[HSE06] CdHg3Zn4Se8 in P3m1, -0.8% (10-10) biaxial strain: computed band gap = 0.7 eV
[BEEF-vdW] InAl3N2As2 in Cmm2: energy of formation = -0.4 eV per atom